First-principles data

When an In atom (neighbours O at 2.02, 2.07, 2.08 and 2.18 Å; nearest metal Ga at 2.98 Å; 1.85 Å from the defect) at an O vacancy holding one H (charge 0; as H on metal; the missing O was bonded to 2 In, 1 Ga and 1 Zn; nearest metals In at 1.9 Å, In at 2.1 Å, Zn at 2.2 Å, Ga at 3.3 Å and Ga at 3.4 Å) in amorphous InGaZnO4 is calculated with LAK on r2SCAN geometries (remark: not checked against measurements; a learned potential made the glass; it may ionize in a larger cell; the isotropic part lacks core polarization; this form is never the stable one in HSE06), the isotropic part of the ¹¹⁵In hyperfine tensor is 327 MHz, the smallest-magnitude principal value of the ¹¹⁵In hyperfine tensor is 298 MHz, the ¹¹⁵In HFCC (intermediate-magnitude principal component) is 303 MHz and the principal ¹¹⁵In hyperfine coupling constant of greatest magnitude is 380 MHz.